DFT results

monoclinic Pd5Pt2 in C2/m, No. 12, (001) biaxial strain, ε = -1% by WC => DOS within ~0.2 eV of E_F 1.972 states/eV per atom